{"formula": "magnesium silicon nitride", "sg": "R3m", "case": "+1.5% (0001) biaxial strain", "xc": "rSCAN", "E(ε) − E(0) [meV per atom]": 6.035, "mean in-plane stress σ∥ (positive = tensile) [GPa]": 5.969}
{"formula": "Na2LiNi3O6", "sg": "P-1", "case": "-3% biaxial strain in the (010) plane", "xc": "PET-OMat-S (machine-learned potential)", "E(ε) − E(0) [meV per atom]": 11.77, "mean in-plane stress σ∥ (positive = tensile) [GPa]": -6.790}
{"formula": "FeCo₂NiB₄", "sg": "Pm", "case": "-1% (010) biaxial strain", "xc": "PET-OMat-S (machine-learned potential)", "E(ε) − E(0) [meV per atom]": 1.824, "mean in-plane stress σ∥ (positive = tensile) [GPa]": -3.743}
{"formula": "Sr2BiTaO6", "sg": "Amm2", "case": "+2% biaxial strain in the (010) plane", "xc": "WC", "E(ε) − E(0) [meV per atom]": 3.824, "mean in-plane stress σ∥ (positive = tensile) [GPa]": 1.781}
{"formula": "Ni₂Cu₃", "sg": "C2/m", "case": "under uniaxial strain of -3% in the [100] direction", "xc": "DFT (r2SCAN)", "E(ε) − E(0) [meV per atom]": 8.557, "stress along the uniaxial loading direction (positive for tension) [GPa]": -8.403}
{"formula": "ordered In₁.₅Al₀.₅O₃", "sg": "R3", "case": "-0.8% (0001) biaxial strain", "xc": "DFT (LDA)", "E(ε) − E(0) [meV per atom]": 1.950, "mean in-plane stress σ∥ (positive = tensile) [GPa]": -3.199}
{"formula": "HgZn₃S₂Te₂", "sg": "P3m1", "case": "-1.5% (0001) biaxial strain", "xc": "Stillinger-Weber (force field)", "E(ε) − E(0) [meV per atom]": 5.960, "mean in-plane stress σ∥ (positive = tensile) [GPa]": -2.571}
{"formula": "InGaScAlO6", "sg": "Cm", "case": "-1.2% biaxial strain in the (001) plane", "xc": "MACE-MPA-0 (machine-learned potential)", "E(ε) − E(0) [meV per atom]": 3.217, "mean in-plane stress σ∥ (positive = tensile) [GPa]": -3.567}
{"formula": "CsTiBr₃", "sg": "P6₃/mmc", "case": "+2% (0001) biaxial strain", "xc": "PET-OMat-S (machine-learned potential)", "E(ε) − E(0) [meV per atom]": 1.859, "mean in-plane stress σ∥ (positive = tensile) [GPa]": 0.402}
{"formula": "NdLaBr₄", "case": "two-dimensional structure, +1.5% equibiaxial in-plane strain", "xc": "PET-OMat-S (machine-learned potential)", "E(ε) − E(0) [meV per atom]": 4.337, "mean in-plane 2D stress (positive = tensile) [N/m]": 0.986}
{"formula": "ScSbSeTe₂", "sg": "P2₁/m", "case": "under biaxial strain of -4.5% in the (001) plane, other dimensions fixed", "xc": "PET-OMAD-S+D3(BJ) (machine-learned potential)", "E(ε) − E(0) [meV per atom]": 37.75, "mean in-plane stress σ∥ (positive = tensile) [GPa]": -5.508}
{"formula": "HfNbV2O8", "sg": "C2/m", "case": "+1.2% biaxial strain in the (100) plane", "xc": "PET-OMat-S (machine-learned potential)", "E(ε) − E(0) [meV per atom]": 2.929, "mean in-plane stress σ∥ (positive = tensile) [GPa]": 3.341}